First-principles data

Compound; Case; Method; Remark; Gibbs free energy of the reactant complex relative to the separated reactants at 25 °C [kJ mol⁻¹]; ΔG‡(TS1) vs. separated reactants (Hf–F formation, 25 °C) [kJ mol⁻¹]; ΔG(separated reactants → intermediate) at 25 °C, with the bond still intact and a new ligand other than water on the metal [kJ mol⁻¹]; G_rel(TS2) at 25 °C (Hf–N bond rupture, isolated reactants = 0) [kJ mol⁻¹]; Product-complex free energy at 25 °C, referenced to the free reactants [kJ mol⁻¹]
the aqueous cleavage of the Hf-N bond of HfF3-NHHf(OH)3 (a cluster model of the oxidised surface of a nitride of Hf) by HF with H3O⁺; 3 further explicit waters, etchant at 1 mol/L, its parts already together, a path on which the metal first binds the new group; PBE0-D3(BJ)/SMD//B3LYP-D4; "this method missed its lab check; includes the metal's uptake of water; the metal may hold too few waters; forms with a further bridge, which can be much lower, were left out"; -196.8; -162.9; -229.0; -174.4; -308.6